Calculated properties

With DFT (r2SCAN), we obtain for AcINa2O6 in No. 14 a ΔEf of -1.78 eV/atom.
Calculations on ScPd2Au in Pmmn with DFT (r2SCAN) yield a ΔEf of -0.81 eV/atom.